Simulation summary

HSE06 on r²SCAN+rVV10 geometries predicts that wurtzite AlN with Sc on 25% of the cation sites ((0001) film at +1% biaxial strain, one quasi-random Al36Sc12N48 cell, lowest unconstrained path found for polarization reversal in 48 formula units) (remark: not checked against measurements) has a polarization switching barrier of 68.6 meV per formula unit.

DFT (LDA) predicts that Mg/Ta co-substituted wurtzite AlN with cation-site fractions of 16.7% Mg and 8.33% Ta ((0001) film, equibiaxial strain +3%, one SQS realization (Al36Mg8Ta4N48), lowest unconstrained path found for polarization switching in 48 f.u.) (remark: not checked against measurements) has a polarization switching barrier of 63.7 meV per formula unit.

DFT (LDA) predicts that Mg-substituted polar orthorhombic HfO2 with Mg on 3.12% of cation sites and 1.56% of the O sites vacant to compensate it ((001) film with ε_xx = ε_yy = 0% in the film plane, one Hf31MgO63 SQS supercell, all polar units switched together via the tetragonal phase) (remark: not checked against measurements; the tetragonal structure is distorted) has a polarization switching barrier of 67.0 meV per formula unit, an E_reversed − E_initial (dopants fixed in place) of 8.9 meV per formula unit and a P_sp (half the switching charge along c) of 52.8 μC cm⁻².

r²SCAN+rVV10 gives Ba-substituted polar orthorhombic HfO2 with Ba on 3.12% of cation sites and 1.56% of the O sites vacant to compensate it ((001) film with ε_xx = ε_yy = -1% in the film plane, one Hf31BaO63 SQS supercell, all polar units switched together via the tetragonal phase) (remark: not checked against measurements) a polarization switching barrier of 97.7 meV per formula unit, an E_reversed − E_initial (dopants fixed in place) of 58.9 meV per formula unit and a P_sp (half the switching charge along c) of 50.9 μC cm⁻².

HSE06 on r²SCAN+rVV10 geometries gives wurtzite AlN with 8.33% Sc on the cation sublattice ((0001) film, equibiaxial strain +1%, one SQS realization (Al44Sc4N48), lowest unconstrained path found for polarization switching in 48 f.u.) (remark: not checked against measurements) a polarization switching barrier of 77.2 meV per formula unit.

r²SCAN+rVV10 predicts that wurtzite AlN with 16.7% La on the cation sublattice ((0001) layer under equibiaxial strain of -3%, one Al40La8N48 special quasi-random cell, domain-wall-free polarity inversion through the h-BN-like layered structure) (remark: not checked against measurements) has a polarization switching barrier of 498.7 meV per formula unit, an E_reversed − E_initial (dopants fixed in place) of 10.4 meV per formula unit and a P_sp (half the switching charge along c) of 136.1 μC cm⁻².

DFT (LDA) gives Ca-substituted polar orthorhombic ZrO2 with Ca on 3.12% of cation sites and 1.56% of the O sites vacant to compensate it ((111) film with ε_xx = ε_yy = 0% in the film plane, one Zr31CaO63 SQS supercell, homogeneous reversal via space group Pbcm, O atoms traversing the cation planes) (remark: not checked against measurements) a polarization switching barrier of 136.6 meV per formula unit, an E_reversed − E_initial (dopants fixed in place) of -0.1 meV per formula unit and a P_sp (half the switching charge along c) of 65.4 μC cm⁻².

DFT-r2SCAN gives Sr-substituted polar orthorhombic ZrO2 with Sr on 3.12% of cation sites and 1.56% of the O sites vacant to compensate it ((111) film with ε_xx = ε_yy = -2% in the film plane, one Zr31SrO63 SQS supercell, homogeneous reversal via space group Pbcm, O atoms traversing the cation planes) (remark: not checked against measurements) a polarization switching barrier of 125.3 meV per formula unit, an E_reversed − E_initial (dopants fixed in place) of -1.1 meV per formula unit and a P_sp (half the switching charge along c) of 63.7 μC cm⁻².

HSE06 on r²SCAN+rVV10 geometries predicts that polar orthorhombic ZrO2 (space group Pca2_1) with 3.12% of the cations replaced by Ca and 6.25% by Ta (zero stress, one Zr29Ta2CaO64 SQS supercell, best unconstrained minimum-energy path found for switching 32 f.u.) (remark: not checked against measurements) has a polarization switching barrier of 33.0 meV per formula unit.

DFT-PBEsol predicts that wurtzite GaN with Zn on 8.33% of the cation sites and Hf on 8.33% of the cation sites (stress-free, one quasi-random Ga40Zn4Hf4N48 cell, uniform polarization reversal through the layered hexagonal structure) (remark: not checked against measurements) has a polarization switching barrier of 344.7 meV per formula unit, an E_reversed − E_initial (dopants fixed in place) of 0.7 meV per formula unit and a P_sp (half the switching charge along c) of 127.3 μC cm⁻².

HSE06 on r²SCAN+rVV10 geometries gives wurtzite ZnO with 50% Ca on the cation sublattice (unstressed, one Zn24Ca24O48 SQS, uniform polarity inversion across the flat-layer hexagonal state) (remark: not checked against measurements) a polarization switching barrier of 30.9 meV per formula unit.

r²SCAN+rVV10 predicts that polar orthorhombic HfO2 (space group 29) with a cation-site Ce fraction of 6.25% (biaxially strained (+1%) (111) film, single Hf30Ce2O64 SQS, coherent polarization reversal by exchange of the polar and nonpolar spacer layers) (remark: not checked against measurements; another path to the same state is lower) has a polarization switching barrier of 76.9 meV per formula unit.

DFT (LDA) predicts that polar orthorhombic (Pca21) Hf0.5Zr0.5O2 with Gd on 12.5% of the cation sites, Ti on 6.25% of the cation sites and compensating vacancies on 3.12% of the O sites (stress-free, one quasi-random Hf13Zr13Gd4Ti2O62 cell, lowest unconstrained path found for polarization reversal in 32 formula units) (remark: not checked against measurements; the polar phase is strongly distorted) has a polarization switching barrier of 64.8 meV per formula unit.

DFT-PBEsol gives Mg-substituted polar orthorhombic ZrO2 with Mg on 3.12% of cation sites and 1.56% of the O sites vacant to compensate it ((001) film, equibiaxial strain +2%, one SQS realization (Zr31MgO63), lowest unconstrained path found for polarization switching in 32 f.u.) (remark: not checked against measurements; the path passes a structure below both polar states; its saddle is one of uniform reversal) a polarization switching barrier of 16.3 meV per formula unit.

DFT-r2SCAN gives Na/Ga co-substituted wurtzite ZnO with cation-site fractions of 25% Na and 25% Ga (unstressed, one Zn24Na12Ga12O48 SQS, uniform polarity inversion across the flat-layer hexagonal state) (remark: not checked against measurements) a polarization switching barrier of 58.7 meV per formula unit, an E_reversed − E_initial (dopants fixed in place) of -2.8 meV per formula unit and a P_sp (half the switching charge along c) of 78.0 μC cm⁻².

DFT-PBEsol gives polar orthorhombic ZrO2 (space group 29) with a cation-site Si fraction of 6.25% ((111) film, equibiaxial strain +1%, one SQS realization (Zr30Si2O64), lowest unconstrained path found for polarization switching in 32 f.u.) (remark: not checked against measurements; the polar phase is strongly distorted; the path passes a structure below both polar states) a polarization switching barrier of 6.7 meV per formula unit.

DFT (LDA) predicts that Zn/Si co-substituted wurtzite AlN with cation-site fractions of 8.33% Zn and 8.33% Si ((0001) layer under equibiaxial strain of -2%, one Al40Zn4Si4N48 special quasi-random cell, domain-wall-free polarity inversion through the h-BN-like layered structure) (remark: not checked against measurements) has a polarization switching barrier of 586.3 meV per formula unit, an E_reversed − E_initial (dopants fixed in place) of 0.7 meV per formula unit and a P_sp (half the switching charge along c) of 147.9 μC cm⁻².

HSE06 on r²SCAN+rVV10 geometries gives polar orthorhombic HfO2 (space group Pca2_1) with 12.5% of the cations replaced by La and 6.25% by W (stress-free, one SQS (Hf26La4W2O64), homogeneous switching, polar layers become spacers and spacers become polar) (remark: not checked against measurements; may be too low, as this method's own top may lie elsewhere; another path to the same state is lower) a polarization switching barrier of 24.1 meV per formula unit.

HSE06 on r²SCAN+rVV10 geometries predicts that polar orthorhombic HfO2 (space group 29) with a cation-site Si fraction of 6.25% ((111) film with ε_xx = ε_yy = -1% in the film plane, one Hf30Si2O64 SQS supercell, all polar units switched together via the tetragonal phase) (remark: not checked against measurements; the tetragonal structure is distorted) has a polarization switching barrier of 23.3 meV per formula unit.

HSE06 on r²SCAN+rVV10 geometries predicts that polar orthorhombic (Pca21) Hf0.5Zr0.5O2 with In on 12.5% of the cation sites and Nb on 12.5% of the cation sites (stress-free, one quasi-random Hf12Zr12In4Nb4O64 cell, uniform polarization reversal with oxygen crossing the cation planes, through Pbcm) (remark: not checked against measurements) has a polarization switching barrier of 159.4 meV per formula unit.

HSE06 on r²SCAN+rVV10 geometries gives wurtzite AlN with Mg on 4.17% of the cation sites and Sn on 4.17% of the cation sites (stress-free, one quasi-random Al44Mg2Sn2N48 cell, uniform polarization reversal through the layered hexagonal structure) (remark: not checked against measurements) a polarization switching barrier of 225.8 meV per formula unit.

DFT-r2SCAN predicts that wurtzite GaN with 16.7% Y on the cation sublattice (zero stress, one Ga40Y8N48 SQS supercell, best unconstrained minimum-energy path found for switching 48 f.u.) (remark: not checked against measurements) has a polarization switching barrier of 85.5 meV per formula unit.

r²SCAN+rVV10 gives Pca2_1 ZrO2:Nb with 12.5% Nb and 3.12% charge-compensating vacancies, both on the cation sublattice (zero stress, one Zr27Nb4O64 SQS supercell, best unconstrained minimum-energy path found for switching 32 f.u.) (remark: not checked against measurements) a polarization switching barrier of 30.0 meV per formula unit.

DFT-r2SCAN gives polar orthorhombic (Pca21) ZrO2 with Ga on 12.5% of the cation sites and F on 6.25% of the anion sites (zero stress, one Zr28Ga4O60F4 SQS supercell, best unconstrained minimum-energy path found for switching 32 f.u.) (remark: not checked against measurements; its saddle is one of uniform reversal) a polarization switching barrier of 36.9 meV per formula unit.